[DFT-r2SCAN] Sr₂VN₃ (Cmcm, No. 63): elastic tensor component C11 = 156 GPa, elastic tensor component C12 = 79.6 GPa, elastic tensor component C13 = 54.1 GPa, elastic tensor component C22 = 153 GPa, elastic tensor component C23 = 49.6 GPa, elastic tensor component C33 = 180 GPa
[DFT-r2SCAN] Hf₃CuSi₃ (C2/m, No. 12): elastic tensor component C46 = -0.2 GPa
[DFT-r2SCAN] Mg₅In₃ (Fmmm, No. 69): elastic tensor component C44 = 18.4 GPa, elastic tensor component C55 = 26.3 GPa, elastic tensor component C66 = 16.0 GPa
[r2SCAN+rVV10] C14H18Cl2N2Pd (P-1): elastic tensor component C44 = 8.3 GPa, elastic tensor component C55 = 10.7 GPa, elastic tensor component C66 = 7.0 GPa, elastic tensor component C14 = -0.8 GPa, elastic tensor component C15 = 5.0 GPa, elastic tensor component C16 = -5.0 GPa